{"formula": "HgCaAs", "sg": "P63/mmc", "xc": "PET-MAD-S 1.6 (machine-learned potential)", "energy of formation [eV per atom]": -0.60}
{"formula": "TiSi2O6", "sg": "C2", "xc": "PBE", "remark": "doubtful", "hole mass (harmonic mean over directions) [m_e]": 3.008}
{"formula": "Bi2LiCsO6", "sg": "R3", "xc": "MACE-MPA-0 (machine-learned potential)", "shear modulus (Hill average) [GPa]": 35.55, "Young's modulus (Hill average) [GPa]": 84.09, "elastic constant C11 [GPa]": 89.38, "elastic constant C12 [GPa]": 15.76, "elastic constant C13 [GPa]": 21.06, "elastic constant C33 [GPa]": 105.0}
{"formula": "SnZn4SiO8", "sg": "F-43m", "xc": "LAK", "volume [Å³ per atom]": 10.9}
{"formula": "Ge3C", "sg": "P3m1", "xc": "PBEsol", "energy of formation [eV per atom]": 0.54}
{"formula": "ordered Sn0.25Si0.75C", "sg": "P3m1", "xc": "LAK", "volume [Å³ per atom]": 11.9}
{"formula": "Pb2In2O5", "sg": "Ima2", "xc": "SevenNet-l3i5 (machine-learned potential)", "volume [Å³ per atom]": 16.8}
{"formula": "SnAuCuPd", "sg": "Pmm2", "xc": "r²SCAN+rVV10", "density of states within about 0.2 eV of the Fermi level [states/eV per atom]": 0.347}
{"formula": "ordered ZnTe0.25Se0.75", "sg": "R3m", "xc": "PBEsol", "volume [Å³ per atom]": 23.7}
{"formula": "Sc3YB2N6", "sg": "Cm", "case": "-2% biaxial strain in the (100) plane", "xc": "PET-OMAD-S (machine-learned potential)", "energy relative to the unstrained cell [meV/atom]": 7.080, "mean in-plane stress, positive in tension [GPa]": -3.971}
{"formula": "EuO", "sg": "R3m", "xc": "r2SCAN", "remark": "not the ground state", "largest spin moment on one atom [μB]": 6.435, "expt.": "EuO (rock salt, Fm-3m): ordered moment 6.9 μB (for Eu)"}
{"formula": "Si3CO8", "sg": "C2", "xc": "PBEsol", "hole mass (harmonic mean over directions) [m_e]": 2.240}